DFT results

Rb₃TeBr in P4/nmm, no. 129 by r2SCAN => average volume per atom 45.7 Å³/atom
TiLi₃RbO₄ in P-1, no. 2 by HSE06 => calculated direct gap E_g^dir 6.33 eV
TlF-I by r2SCAN+rVV10 => formation enthalpy -1.87 eV/atom; vs experimental value: TlF (Pbcm): formation enthalpy -324.7 kJ/mol, or -1.683 eV/atom (298 K)
high-pressure cubic PdF₂ by HSE06 => formation enthalpy -1.37 eV/atom; vs experimental value: formation enthalpy -495 kJ/mol (cubic (fluorite-type))